Computed values

Formula, Space group, Case, Functional, Remark, Conduction-band effective mass [mₑ]
ordered InGa0.5Al0.5O3, Cm, "-3% [010] uniaxial strain, lateral dimensions fixed", DFT (PBEsol), -, 0.22
ordered MgTe0.25Se0.75, R3m, -, revTPSS, -, 0.20
marcasite-type RuAs2, Pnnm, +0.75% uniaxial deformation along [010], DFT (PBE), -, 0.74
CdSnGe2O7, C2, -, r²SCAN+rVV10, -, 0.27
ordered AlP0.75As0.25, R3m, -, r²SCAN+D4, -, 0.33
Cs4As3Cl3, Cm, -, DFT (LDA), -, 2.01
BN, Fmm2, -1.2% uniaxial deformation along [100], rev-vdW-DF2, -, 0.47
SnHfS4, P3m1, -, rVV10, -, 0.55
ordered Mg0.5Zn0.5SnO3, R3, at 6 GPa, DFT (PBEsol), -, 0.25
TiSiO4, F-43m, -, PBE+U, -, 4.39
ordered AlAs0.25Sb0.75, P3m1, -, DFT (PBE), doubtful: the gap is so narrow that the bands may be inverted, 0.09
SnGe5N8, Pm, -, DFT (PBEsol), -, 0.22
CdIn2Se2Te2, C2, -1.5% uniaxial deformation along [100], DFT (LDA), -, 0.07
Zr3Cl4F2, -, "atomically thin sheet, uniaxial strain of -1.5% in the sheet plane, transverse to the shortest primitive vector", DFT (PBEsol), doubtful, 1.08
Ba3SrNb2O9, P63/mmc, -, DFT (PBE), doubtful, 1.68
BaPbSn2O6, Amm2, (001) plane strained biaxially by +1%, DFT (PBE), -, 0.21